DFT results

At the r2SCAN+rVV10, for one domain at 0 K level, Cs2AsCl5 (I4mm) shows a magnitude of the longitudinal piezoelectric coefficient d33 along c of 2.4 pC/N.